Simulation summary

1. a-Al2O3 (7.2 OH/nm²), surface Al atom (bonded to 5 O, and to F of the adsorbate; 3.3 Å below the adsorbate-free surface's top heavy atom) beside reacted ClF3 (split into ClFO (with O from the slab, with no bond to the surface) and 2 × F (on Al)), adsorbed at an areal density of 0.90/nm²: HSE06 ΔSCF on r²SCAN+rVV10 geometries (remark: its lab check passed, but had no case like this; one small patch, and a learned potential made the glass; the surface is metastable, as it has a lower form; its calibration, in a metal, may not carry over; other products may be lower) core-level Al 2p3/2 binding energy (from the vacuum level of the adsorbate-free surface, calibrated to one measured line) 79.11 eV
2. pristine RuAl(110), surface Al atom (bonded to 6 Ru and 4 Al, and to O of the adsorbate; level with the adsorbate-free surface's top heavy atom) beside intact adsorbed acetylacetone (enol), adsorbed at an areal density of 1.00/nm²: RPBE ΔSCF on r²SCAN+rVV10 geometries (remark: its lab check passed, but had no case like this; its calibration, in a metal, may not carry over) core-level Al 2p3/2 binding energy (from the Fermi level, calibrated to one measured line) 72.33 eV